Calculated properties

(101) surface of α-cristobalite SiO$_{2}$ with 4.9 Q³ silanols per nm², reaction O-H* + TiF4 → O-TiF3* + HF (first ligand exchange), periodic cell with a 1.63 nm² cross section by HSE06-D3(BJ)//r2SCAN+rVV10 with a ωB97M-V cluster correction (remark: not checked against measurements) => ΔE$_{ads}$ of the pre-reaction complex (negative when bound) -1.11 eV, overall reaction energy ΔE (isolated reactants → isolated products) -0.18 eV, ΔE$_{rxn}$ from separated reactants to products still adsorbed on the surface -0.83 eV, desorption energy E$_{des}$ of the gaseous product 0.66 eV
otherwise H-covered Si(001)-2×1 with rebonded SB steps, reaction Si3H8(g) → Si2H5* + SiH3* (dissociative adsorption) at the two atoms of the upper terrace's last dimer (bare Si and bare Si), 4.73 nm² cell by HSE06-D3(BJ)//r2SCAN+rVV10 (remark: not checked against measurements) => adsorption energy of the reactant before it reacts (negative values mean binding) -0.70 eV, reaction energy ΔE, separated reactants → product -2.86 eV